With r2SCAN, we obtain for a free-standing 0.96 nm diameter [100] nanowire of cubic molybdenum silicide Mo<sub>3</sub>Si (Pm-3n) (24 atoms per repeat, as Mo18Si6) (remark: not checked against measurements; magnetic here, unlike the bulk, perhaps spuriously) an excess energy with respect to bulk at 0 K of 1.166 eV per atom and an effective surface energy γ<sub>eff</sub> at 0 K (excess energy per nominal area) of 3.05 J m-2.

Calculations on a free-standing 0.58 nm diameter [10-10] nanowire of TaSi2 (P6222) (15 atoms per repeat, as Ta5Si10) with PBEsol on rescaled r2SCAN geometries (remark: not checked against measurements; partly reconstructed from the ideal cut) yield an excess energy with respect to bulk at 0 K of 1.437 eV per atom and an effective surface energy γ<sub>eff</sub> at 0 K (excess energy per nominal area) of 2.31 J m-2.

Calculations on a free-standing 2.98 nm thick (10-10) film of hexagonal Co (P6<sub>3</sub>/mmc) (28 atomic layers, both faces Co-terminated and cut 0.71 Å above the next layer) with r2SCAN on rescaled PBEsol geometries (remark: not checked against measurements) yield an excess energy with respect to bulk at 0 K of 0.103 eV per atom and an effective surface energy γ<sub>eff</sub> at 0 K (excess energy per nominal area) of 2.34 J m-2.

Calculations on a free-standing 0.82 nm diameter [0001] nanowire of trigonal Pd<sub>2</sub>Al<sub>3</sub> intermetallic (P-3m1) (17 atoms per repeat, as Al10Pd7) with PBEsol on rescaled r2SCAN geometries (remark: not checked against measurements) yield an energy ΔE above the bulk crystal at T = 0 K with Pd metal as the reservoir for atoms in excess of stoichiometry of 0.796 eV per atom and an excess energy normalised by nominal surface area (T = 0 K, extra atoms referred to palladium metal) of 1.65 J m-2.

With r2SCAN, we obtain for a free-standing 4.01 nm thick (110) film of cubic RuAl intermetallic (Pm-3m) (19 atomic layers) (remark: not checked against measurements) an excess energy with respect to bulk at 0 K of 0.101 eV per atom and an effective surface energy γ<sub>eff</sub> at 0 K (excess energy per nominal area) of 2.45 J m-2.

Calculations on a free-standing 1.1 nm thick (100) film of cubic tantalum nitride TaN (Fm-3m) (5 atomic layers) with RPBE on rescaled r2SCAN geometries (remark: not checked against measurements) yield an excess energy with respect to bulk at 0 K of 0.105 eV per atom and an effective surface energy γ<sub>eff</sub> at 0 K (excess energy per nominal area) of 0.86 J m-2.

Calculations on a free-standing 1.67 nm diameter [110] nanowire of Rh (Fm-3m) (43 atoms per repeat) with RPBE on rescaled r2SCAN geometries (remark: not checked against measurements) yield an excess energy with respect to bulk at 0 K of 0.427 eV per atom and an effective surface energy γ<sub>eff</sub> at 0 K (excess energy per nominal area) of 2.03 J m-2.

Calculations on a free-standing 0.43 nm thick (10-11) film of hexagonal niobium silicide NbSi<sub>2</sub> (P6<sub>2</sub>22) (11 atomic layers, both faces Si-terminated and cut 0.67 Å above the next Si layer) with RPBE on rescaled r2SCAN geometries (remark: not checked against measurements; the relaxation wasn't fully converged) yield an energy per atom relative to the bulk crystal at 0 K (excess atoms referenced to diamond-structure Si) of 0.748 eV per atom and an excess energy per unit nominal surface area at 0 K with diamond-structure silicon as the reference for surplus atoms of 1.73 J m-2.

With PBEsol on rescaled r2SCAN geometries, we obtain for a free-standing 0.66 nm thick (001) film of tetragonal Al<sub>3</sub>Hf intermetallic (I4/mmm) (D022 structure, 3 atomic layers, both faces Al-terminated) (remark: not checked against measurements) an energy ΔE above the bulk crystal at T = 0 K with Al metal as the reservoir for atoms in excess of stoichiometry of 0.426 eV per atom and an excess energy normalised by nominal surface area (T = 0 K, extra atoms referred to aluminum metal) of 1.34 J m-2.

With r2SCAN, we obtain for a free-standing 1.24 nm diameter [0001] nanowire of hexagonal palladium silicide Pd<sub>2</sub>Si (P-62m) (30 atoms per repeat, as Pd20Si10) (remark: not checked against measurements) an excess energy with respect to bulk at 0 K of 0.507 eV per atom and an effective surface energy γ<sub>eff</sub> at 0 K (excess energy per nominal area) of 1.78 J m-2.

With PBEsol on rescaled r2SCAN geometries, we obtain for a free-standing 3.01 nm thick (11-20) film of hexagonal Os (P6<sub>3</sub>/mmc) (22 atomic layers) (remark: not checked against measurements) an excess energy with respect to bulk at 0 K of 0.266 eV per atom and an effective surface energy γ<sub>eff</sub> at 0 K (excess energy per nominal area) of 4.61 J m-2.

Calculations on a free-standing 1.06 nm diameter [001] nanowire of tetragonal Al<sub>3</sub>Ti intermetallic (I4/mmm) (D022 structure, 48 atoms per repeat, as Al36Ti12) with PBEsol on rescaled r2SCAN geometries (remark: not checked against measurements; partly reconstructed from the ideal cut) yield an excess energy with respect to bulk at 0 K of 0.748 eV per atom and an effective surface energy γ<sub>eff</sub> at 0 K (excess energy per nominal area) of 2.03 J m-2.

With RPBE on rescaled r2SCAN geometries, we obtain for a free-standing 1.1 nm thick (111) film of cubic osmium silicide OsSi (Pm-3m) (13 atomic layers, both faces Si-terminated) (remark: not checked against measurements) an energy per atom relative to the bulk crystal at 0 K (excess atoms referenced to diamond-structure Si) of 0.182 eV per atom and an excess energy per unit nominal surface area at 0 K with diamond-structure silicon as the reference for surplus atoms of 1.24 J m-2.

With RPBE on rescaled r2SCAN geometries, we obtain for a free-standing 0.93 nm diameter [001] nanowire of orthorhombic palladium silicide PdSi (Pnma) (28 atoms per repeat, as Pd14Si14) (remark: not checked against measurements; partly reconstructed from the ideal cut) an excess energy with respect to bulk at 0 K of 0.495 eV per atom and an effective surface energy γ<sub>eff</sub> at 0 K (excess energy per nominal area) of 1.21 J m-2.

Calculations on a free-standing 0.47 nm diameter [100] nanowire of orthorhombic hafnium silicide HfSi<sub>2</sub> (Cmcm) (4 atoms per repeat, as HfSi3) with r2SCAN (remark: not checked against measurements; magnetic here, unlike the bulk, perhaps spuriously) yield an energy per atom relative to the bulk crystal at 0 K (excess atoms referenced to diamond-structure Si) of 1.857 eV per atom and an excess energy per unit nominal surface area at 0 K with diamond-structure silicon as the reference for surplus atoms of 2.18 J m-2.

With r2SCAN, we obtain for a free-standing 0.89 nm thick (0001) film of hexagonal Re (P6<sub>3</sub>/mmc) (4 atomic layers) (remark: not checked against measurements) an excess energy with respect to bulk at 0 K of 0.551 eV per atom and an effective surface energy γ<sub>eff</sub> at 0 K (excess energy per nominal area) of 2.68 J m-2.

Calculations on a free-standing 1.6 nm diameter [2-1-10] nanowire of Al3Ir (P63/mmc) (56 atoms per repeat, as Al42Ir14) with PBEsol on rescaled r2SCAN geometries (remark: not checked against measurements; partly reconstructed from the ideal cut) yield an excess energy with respect to bulk at 0 K of 0.393 eV per atom and an effective surface energy γ<sub>eff</sub> at 0 K (excess energy per nominal area) of 1.65 J m-2.

Calculations on a free-standing 0.63 nm thick (110) film of cubic PtAl<sub>2</sub> intermetallic (Fm-3m) (3 atomic layers) with RPBE on rescaled r2SCAN geometries (remark: not checked against measurements) yield an excess energy with respect to bulk at 0 K of 0.432 eV per atom and an effective surface energy γ<sub>eff</sub> at 0 K (excess energy per nominal area) of 1.23 J m-2.

With RPBE on rescaled PBEsol geometries, we obtain for a free-standing 0.59 nm diameter [100] nanowire of Ni (Fm-3m) (9 atoms per repeat) (remark: not checked against measurements) an excess energy with respect to bulk at 0 K of 1.027 eV per atom and an effective surface energy γ<sub>eff</sub> at 0 K (excess energy per nominal area) of 2.21 J m-2.

Calculations on a free-standing 0.65 nm diameter [0001] nanowire of trigonal tantalum nitride Ta<sub>2</sub>N (P-3m1) (12 atoms per repeat, as Ta8N4) with r2SCAN (remark: not checked against measurements; magnetic here, unlike the bulk, perhaps spuriously) yield an excess energy with respect to bulk at 0 K of 1.526 eV per atom and an effective surface energy γ<sub>eff</sub> at 0 K (excess energy per nominal area) of 2.95 J m-2.

Calculations on a free-standing 0.45 nm thick (10-11) film of hexagonal Ti (P6<sub>3</sub>/mmc) (4 atomic layers, both faces Ti-terminated and cut 0.37 Å above the next layer) with RPBE on rescaled r2SCAN geometries (remark: not checked against measurements) yield an excess energy with respect to bulk at 0 K of 0.778 eV per atom and an effective surface energy γ<sub>eff</sub> at 0 K (excess energy per nominal area) of 1.57 J m-2.

With PBEsol on rescaled r2SCAN geometries, we obtain for a free-standing 1.31 nm thick (110) film of tetragonal Ru<sub>2</sub>Al<sub>3</sub> intermetallic (I4/mmm) (6 atomic layers) (remark: not checked against measurements) an excess energy with respect to bulk at 0 K of 0.295 eV per atom and an effective surface energy γ<sub>eff</sub> at 0 K (excess energy per nominal area) of 2.29 J m-2.

With RPBE on rescaled r2SCAN geometries, we obtain for a free-standing 2.97 nm thick (110) film of cubic AuAl<sub>2</sub> intermetallic (Fm-3m) (14 atomic layers) (remark: not checked against measurements) an excess energy with respect to bulk at 0 K of 0.080 eV per atom and an effective surface energy γ<sub>eff</sub> at 0 K (excess energy per nominal area) of 1.03 J m-2.

With PBEsol on rescaled r2SCAN geometries, we obtain for a free-standing 0.63 nm diameter [100] nanowire of orthorhombic Cu<sub>3</sub>Al intermetallic (Pmmn) (with the a axis shorter than b, 11 atoms per repeat, as Al3Cu8) (remark: not checked against measurements) an energy ΔE above the bulk crystal at T = 0 K with Al metal as the reservoir for atoms in excess of stoichiometry of 0.929 eV per atom and an excess energy normalised by nominal surface area (T = 0 K, extra atoms referred to aluminum metal) of 1.97 J m-2.